First-principles data

Calculations on Y₂AgGa (space group P4/mmm, no. 123) (P = 6 GPa) with PET-OMat-S (machine-learned potential) (remark: without LO-TO splitting) yield a highest-frequency Γ mode without LO–TO splitting of 168 cm-1. With r²SCAN, we obtain for rutile NbO2 (space group P42/mnm) (remark: doubtful: it includes the strain energy of another functional's geometry) a ΔEf of -2.74 eV/atom. When it is measured, the formation enthalpy is -797 kJ/mol (rutile type). Calculations on ordered Sn₀.₅Si₀.₅Se₂ (space group C2, no. 5) (-4.5% isotropic strain within the (010) plane) with PBEsol yield a V/N of 28.8 Å^3/atom. Calculations on La₃Si₂N₃O₄ (space group I4̄m2, no. 119) with r2SCAN+D3(BJ) (remark: doubtful: it includes the strain energy of another functional's geometry) yield a ΔEf of -2.50 eV/atom. With LDA, we obtain for nitratine (NaNO₃) (+0.75% shear, axes [0001] and [112̄0]) (remark: doubtful) a hole effective mass mh* harmonically averaged over directions of 6.564 mₑ. Calculations on Ti₂Si₃C₅ (space group R3m, no. 160) (in the Sn₂Si₃C₅ lattice) with rev-vdW-DF2 yield a ⟨dNN⟩ of 1.882 Å and an average distance from the Ti site to its first coordination shell of 2.046 Å. With PBE0@PBE, we obtain for La2YAl3O9 (space group Cmmm) (at 12 GPa) a calculated band gap Eg of 5.78 eV. With PBE, we obtain for a sheet of GeS (+3% biaxial strain in its plane) (remark: without LO-TO splitting) a highest-frequency Γ mode without LO–TO splitting of 342 cm-1.